{"formula": "LiHf2N3", "sg": "Immm", "case": "(105) surface", "xc": "r2SCAN meta-GGA", "surface energy σ [J/m2]": 1.55}
{"formula": "MoBa15P48", "sg": "P1", "xc": "r²SCANh", "average volume per atom [A^3/atom]": 25.1}
{"formula": "Pb8Ti15GeO48", "sg": "Cm", "xc": "B3LYP", "calculated energy gap [eV]": 2.48}
{"formula": "Al6Ga2Co", "sg": "P-62m", "case": "interstitial phosphorus atom (P(i))", "xc": "r2SCAN meta-GGA", "relaxation volume Ω_rel of an interstitial phosphorus atom [Å3]": 22.3, "difference in total cell magnetic moment (with minus without one interstitial P atom) [μB]": 0.00}
{"formula": "CuNi2Ti", "sg": "Pmmn", "case": "(100) slab, no spin", "xc": "r2SCAN meta-GGA", "work function Φ [eV]": 4.65}
{"formula": "RhNiAs", "sg": "P4/nmm", "case": "temperature: 1200", "xc": "PET-MAD", "difference between the highest and lowest coefficients of linear thermal expansion along the lattice axes over 300–1200 K, from molecular dynamics with a universal machine-learning interatomic potential [×10⁻⁶ K⁻¹]": 3.1}
{"formula": "Zr8CrPb7O24", "sg": "P1", "xc": "B3LYP", "density ρ [g/cm3]": 7.22, "energy relative to competing phases [meV/atom]": 82}
{"formula": "L11 PtPd", "xc": "r²SCAN+rVV10", "calculated energy gap [eV]": 0.00}
{"formula": "W3Ta5", "sg": "P4/mmm", "case": "(110) slab", "xc": "r²SCAN+rVV10", "surface energy σ [J/m2]": 3.21}
{"formula": "AlCr3C2", "sg": "P6_3/mmc", "xc": "r2SCAN meta-GGA", "density ρ [g/cm3]": 5.26, "energy relative to competing phases [meV/atom]": 36, "energy of cohesion [eV/atom]": 4.94, "DOS at EF [per eV per atom]": 0.59}
{"formula": "V2HgO6", "sg": "Pbcn", "xc": "r²SCAN+rVV10", "bulk modulus B [GPa]": 135}
{"formula": "Pr2(CN2)3", "sg": "C2/m", "xc": "r2SCAN meta-GGA", "average volume per atom [A^3/atom]": 14.5}
{"formula": "FeMn3Ge2", "sg": "Cm", "case": "(101) slab", "xc": "r2SCAN meta-GGA", "surface energy σ [J/m2]": 1.20}
{"formula": "PbAuEu2", "sg": "P4/mmm", "xc": "r2SCAN meta-GGA", "largest site-resolved magnetic moment [μB]": 6.90, "saturation magnetization [T]": 0.00, "unsigned degree of spin polarisation at EF [%]": 0.00, "magnetic energy difference ΔE = E_other − EFM (lowest-energy other order) [meV per magnetic atom]": -11}
{"formula": "BaSbF5", "sg": "Pbcm", "xc": "r²SCAN+rVV10", "G-modulus [GPa]": 19, "elastic modulus (E) [GPa]": 48}
{"formula": "CaAl(HAsO4)(AsO4)·2H2O", "sg": "P2_1", "xc": "r²SCAN+rVV10", "total magnetic moment per atom [μB/atom]": 0.00}
{"formula": "weberite-type NbLa3O7", "sg": "Pnma", "xc": "r2SCAN meta-GGA", "G-modulus [GPa]": 61, "elastic modulus (E) [GPa]": 154}
{"formula": "In6ScBi17O36", "sg": "P1", "case": "(110) slab", "xc": "r2SCAN meta-GGA", "surface energy σ [J/m2]": 0.37}
{"formula": "SnPb4TeS4", "sg": "R3m", "case": "(10-110) slab, against: TiO2", "xc": "HSE06, as a correction to r²SCAN+rVV10", "HSE06-calculated ionization energy (IE) [eV]": 4.02, "HSE06 electron affinity [eV]": 3.57}
{"formula": "Al6CrHf", "sg": "P4/mmm", "xc": "r²SCAN, from the Fermi surface", "mean intraband plasma frequency [eV]": 3.66}
{"formula": "PtCo8", "sg": "I4/mmm", "xc": "r2SCAN meta-GGA", "E_form [eV/atom]": -0.02}
{"formula": "In2Zn2Se5", "sg": "R3m", "xc": "HSE06 hybrid DFT", "calculated energy gap [eV]": 0.54}
{"formula": "GaFe8Ta3", "sg": "P3m1", "case": "neutral vacancy on the iron sublattice (VFe), Fe-rich", "xc": "r2SCAN meta-GGA", "defect formation enthalpy ΔHf [eV]": 1.42}
{"formula": "AlNb4C2", "sg": "P6_3/mmc", "xc": "r2SCAN meta-GGA", "G-modulus [GPa]": 120, "elastic modulus (E) [GPa]": 301}
{"formula": "La4AuI5", "sg": "C2/m", "xc": "r²SCAN+rVV10", "average volume per atom [A^3/atom]": 38.3}
{"formula": "Ga2ZnO4 spinel", "case": "(110) slab", "xc": "r2SCAN meta-GGA", "surface energy σ [J/m2]": 1.74}
{"formula": "AgSbTe2", "sg": "R-3m", "xc": "r²SCAN+rVV10", "total magnetic moment per atom [μB/atom]": 0.00}
{"formula": "PdNi2", "sg": "I4/mmm", "case": "interstitial boron atom (B(i))", "xc": "r2SCAN meta-GGA", "binding energy Eb of one inserted B atom [eV]": 0.02, "relaxation volume Ω_rel of an interstitial boron atom [Å3]": 7.3, "difference in total cell magnetic moment (with minus without one interstitial B atom) [μB]": -1.74}
{"formula": "η-Hf3N2", "sg": "R-3m", "case": "(01-12) slab", "xc": "r²SCAN+rVV10", "work function Φ [eV]": 3.70}
{"formula": "Mn2Al5", "sg": "P63/mmc", "xc": "r2SCAN meta-GGA", "total magnetic moment per atom [μB/atom]": 0.00}
{"formula": "CaGeO3 garnet", "xc": "G0W0 with the Bethe-Salpeter equation (from r²SCAN)", "remark": "estimated for the indirect exciton, with the direct one at 5.27 eV", "calculated optical energy gap from BSE on top of G0W0 [eV]": 5.17}
{"formula": "DySb", "sg": "Fm-3m", "xc": "r2SCAN meta-GGA", "bulk modulus B [GPa]": 66}